Computed values

| compound | case | method | remark | ground-state q_Bader(Cl) [e] | Bader charge of Cl with the core hole (hole charge included) [e] | screening electrons gained by the adsorbate with the core hole (Bader count, which overstates charge transfer) |
|---|---|---|---|---|---|---|
| clean Ru(0001) surface | Cl atom (bonded to Si, and to Ru of the surface; one of 2 alike) of intact adsorbed SiMeCl3, adsorption density 0.99 nm⁻² | r2SCAN on r2SCAN+rVV10 geometries | at best metastable, as a reacted form is lower | -0.73 | -0.14 | 0.47 |